Computed values

## BP/MoSSe bilayer with BP on top and MoSSe ordered S-Mo-Se from the bottom, in AbA Ca stacking, stacking listed bottom to top, anions in uppercase, layers strained to a common in-plane lattice constant
HSE06 on r2SCAN+rVV10 geometries results
remark: not checked against measurements
computed Eg: 1.3 eV